{"formula": "Na2OPbTe", "sg": "No. 123", "case": "keeping the Na2CdOTe lattice", "xc": "DFT-r2SCAN", "remark": "doubtful: two programs disagree under PBEsol", "refractive index n (λ = 589 nm)": 3.159}
{"formula": "As2B5N3", "sg": "No. 44", "case": "keeping the B5N3P2 lattice", "xc": "DFT-PBEsol", "remark": "doubtful", "refractive index n (λ = 589 nm)": 2.812}